First-principles data

Ba7PbTa32O88 (P312)
functional: r²SCAN
magnetic moment per atom: 0.00 μB/atom

BaAuGa intermetallic (P213)
functional: r²SCAN
magnetic moment per atom: 0.00 μB/atom

Li4Mn3Ti5O16 (lithium manganese titanium oxide) (P21)
functional: r²SCAN+U
magnetic moment per atom: 0.00 μB/atom

Pd2CdIn2 intermetallic (P-3m1)
functional: r²SCAN
magnetic moment per atom: 0.00 μB/atom